Simulation summary

When GeSn2N4 (space group P21/m, No. 11) (uniaxial strain ε = -1% along [001]) is calculated with PBEsol, the largest N–ligand distance in the first coordination shell is 2.059 Å and the avg. transverse strain εT is 0.341 %.
We ran PBEsol on Ge2N2O (space group Cmc21, No. 36) (uniaxial strain ε = +2% along [010]) and found that its largest N–ligand distance in the first coordination shell is 1.853 Å and its avg. transverse strain εT is -0.262 %.
When GaB2N2As (space group Cm, No. 8) (under biaxial strain of +1.2% in the (001) plane) is calculated with LDA, the largest N–ligand distance in the first coordination shell is 1.783 Å and the εzz (z normal to the (001) plane) is -0.757 %.
We ran PBEsol on ZrPb2GeN4 (space group Cm, No. 8) (under biaxial strain of -2% in the (100) plane) and found that its largest N–ligand distance in the first coordination shell is 2.310 Å and its εzz (z normal to the (100) plane) is 1.943 %.
When Zr2HfN3 (space group P2/m, No. 10) (under biaxial strain of +1.5% in the (001) plane) is calculated with PBE, the largest N–ligand distance in the first coordination shell is 2.344 Å and the εzz (z normal to the (001) plane) is -1.248 %.
We ran r2SCAN on Al4Ga3InN8 (space group Cm, No. 8) (uniaxial strain ε = +1.5% along [001]) and found that its largest N–ligand distance in the first coordination shell is 2.134 Å and its avg. transverse strain εT is -0.375 %.
When Si11GeN16 (space group P1, No. 1) (uniaxial strain ε = +1% along [001]) is calculated with r2SCAN, the largest N–ligand distance in the first coordination shell is 1.839 Å and the avg. transverse strain εT is -0.241 %.
We ran r2SCAN on GaAlB4N6 (space group Pm, No. 6) (under biaxial strain of -2% in the (001) plane) and found that its largest N–ligand distance in the first coordination shell is 1.656 Å and its εzz (z normal to the (001) plane) is 0.530 %.